DFT results

formula & symmetry & case & functional & remark & result \\
\hline
oxygen vacancy near the interface of silicon (001) with HfO₂ & - & 3.2 Å into the amorphous HfO2 from interface 2, the lower (001) face of Si against HfO2, at a site bonded to 3 Hf, Fermi level at the VBM of Si, against O2 molecules & r²SCAN & one site in one model; not converged with the cell's size; a lower structure may be missing; not checked against measurements & ΔE_f, charge state +2 5.95 eV \\
Ir & Fm3̄m & in tension along [111], other stresses relaxed & r²SCAN & - & bond length d of the most stretched Ir–Ir pair at a tensile strain of 0% 2.718 Å; bond length d of the most stretched Ir–Ir pair at a tensile strain of 1% 2.734 Å; bond length d of the most stretched Ir–Ir pair at a tensile strain of 2.5% 2.759 Å; bond length d of the most stretched Ir–Ir pair at a tensile strain of 5% 2.801 Å; bond length d of the most stretched Ir–Ir pair at a tensile strain of 7.5% 2.845 Å \\
RuH₂(PF₃)₃* → RuH₂(PF₃)₂* + PF₃* on Al-terminated RuAl(100) & - & - & harmonic transition-state theory on rev-vdW-DF2 & this method missed its lab check on barriers & log10(k_1/s⁻¹), forward step, T = 200 °C 8.9; log10(k_1/s⁻¹), forward step, T = 300 °C 9.6; log10(k_1/s⁻¹), forward step, T = 400 °C 10.1 \\
amorphous WO3 with 4.1 OH per nm² (a model of tungsten's native oxide) & - & tricarbonyl(trimethylenemethane)ruthenium adsorbed on a full inhibitor layer of trimethoxy(propyl)silane (bound by Si(nPr)(OMe)3 + H* → SiC5H13O2* + CH4O; 2.0 per nm²), less one molecule per cell,, 1.46 nm² cell & transition-state theory on optB88-vdW//r²SCAN+rVV10 & not checked against measurements; one patch of a glass that a learned potential made; with estimated vibrations & molecular desorption activation energy from the local Arrhenius slope at 250 °C 0.95 eV; log10 k_des (k_des in s⁻¹) for desorption of the intact molecule at 150 °C 6.3; log10 k_des (k_des in s⁻¹) for desorption of the intact molecule at 250 °C 8.4; log10 k_des (k_des in s⁻¹) for desorption of the intact molecule at 350 °C 9.9 \\
interfacial Cl at coincident Mo(110)/TiN(001) & - & substituting on the most open Mo site, one solute atom per 0.84 nm², matched at 12:10 surface cells, rotated by 26.2°, TiN strained by -1.9% and -4.1% & r²SCAN & not checked against measurements; an idealized interface, with no sites tried inside the TiN & segregation energy ΔE_seg from a bulk Mo substitutional site (negative if bound) -2.69 eV \\
amorphous InGaZnO₄ quenched at 270 K/ps & - & Zn atom (bonded to 4 O; 3.11 Å from the defect) at an O vacancy holding two H (charge +2; as one H on metal and a hydroxyl; the missing O was bonded to 2 In and 2 Zn; nearest metals Zn at 1.7 Å, Zn at 1.9 Å, In at 2.9 Å, In at 3.4 Å and Ga at 3.5 Å) & r²SCAN & not checked against measurements; a learned potential made the glass; includes a lasting rearrangement of the glass; without the cell's charged background, about 0.2 eV higher per unit of positive charge; with the core hole its sign may differ & initial-state Zn 1s binding energy relative to the average for zinc in the defect-free film -0.01 eV; initial-state ΔBE(Zn 1s) vs. the same atom without the defect -0.07 eV \\
amorphous gallium zinc oxide with an atomic Ga:Zn ratio of 5:1 & - & Zn atom (neighbours O at 1.96, 1.96, 2.00 and 2.12 Å; H at 1.93 Å; nearest metal Ga at 2.83 Å; 1.93 Å from the defect) at interstitial H (charge 0; as H on metal; nearest metals Zn at 1.9 Å, Ga at 2.2 Å, Ga at 2.8 Å, Ga at 2.9 Å and Ga at 3.0 Å) & LAK on r²SCAN geometries & a learned potential made the glass; this form is never the stable one in HSE06 & s-projected atomic spin population (PAW sphere) -0.009 electrons; p contribution to the atom's net spin in its projector augmented-wave (PAW) sphere -0.004 electrons; d-orbital spin population in the atom's PAW sphere 0.038 electrons \\
gaseous SiH3 & - & - & PBE0-D3(BJ) & - & permanent electric dipole moment 0.01 D; HOMO energy, E_HOMO -6.40 eV; calculated HOMO-LUMO energy gap 3.84 eV; E_ZPVE 55.4 kJ/mol; S⦵(298 K) 217 J/(mol K); harmonic frequency of the strongest IR band 2235 cm⁻¹ \\
single-layer GaS topped by a parallel SnS₂ monolayer that slides to take the stacking sequence from AbbA BcA to AbbA CaB & - & sites lettered from the bottom, anions in capitals, strained to a common lattice & HSE06-D3(BJ) on r²SCAN+rVV10 geometries & not checked against measurements & Δ(V_vac,top − V_vac,bottom) 22.5 mV; reversible 2D polarisation P_⊥ (half the absolute change in perpendicular dipole moment per unit area) 0.100 pC/m \\
3C-SiC & F4̄3m & H at an interstitial site (Hᵢ), 3C polytype, charge -1, Td symmetry, atom: the defect's H, with 4 Si and 6 C as neighbours & r²SCAN & - & largest eigenvalue of the on-site force-constant matrix (all other atoms held fixed) 7.41 eV/Å²; self-force constant along the middle principal axis with the rest of the lattice frozen 7.38 eV/Å²; self-force constant along the softest principal axis with the rest of the lattice frozen 7.34 eV/Å²; decrease in harmonic zero-point energy on replacing hydrogen with deuterium 76 meV \\
Ti-doped Pbcn HfO₂ (6.25 cat.% Ti) & - & clamped to the polar phase's (001) plane at -2% biaxial strain, in its own lowest orientation, one quasi-random Hf30Ti2O64 cell & HSE06 on r²SCAN+rVV10 geometries & not checked against measurements & calculated band-gap energy (counting any defect levels) 5.33 eV \\
[11̄00]-tilt (224̄1) symmetric grain boundary in hexagonal close-packed zirconium & - & - & GGA-PBEsol & not checked against measurements; may depend on the cell's size; the boundary is a wide layer & W_sep 3.26 J/m² \\
SiFI2 adsorbed on Si-terminated tetragonal MoSi2(112) & - & - & rev-vdW-DF2 & this method missed its lab check & formation energy referenced to gas-phase HF, SiH₄, HI and H₂ -3.93 eV \\
gaseous Zr(MeCp)H3 & - & - & PBE0-D3(BJ) & - & d_min(Zr-C), central atom to ligand 2.460 Å; d_max(Zr-C), center to ligand 2.475 Å; Zr-H bond length (central atom to ligand) 1.866 Å; intrinsic atomic orbital charge on the central Zr 1.14 e; net atomic charge of the central zirconium atom by Bader partitioning 2.09 e \\
gas-phase reaction Si(vinyl)4 → SiH(vinyl)3 + C2H2 & - & - & ωB97M-V//PBE0-D3(BJ) & not checked against measurements & enthalpy change of the reaction at 298 K 182.1 kJ/mol; Gibbs free energy of reaction at 298 K and 1 bar 141 kJ/mol; Gibbs free energy of reaction at 500 K and 1 bar 112 kJ/mol; Gibbs free energy of reaction at 700 K and 1 bar 82 kJ/mol \\
hexagonal wurtzite GaN having Ca on 6.25% of its cation sites and compensating vacancies on 2.08% of its N sites & - & stress-free, one quasi-random Ga45Ca3N47 cell & r²SCAN & not checked against measurements & static dielectric tensor component ε_11 = ε_22 at constant strain (3 ∥ c) 10.15; ε_∥(0) for E ∥ c at fixed strain 11.37 \\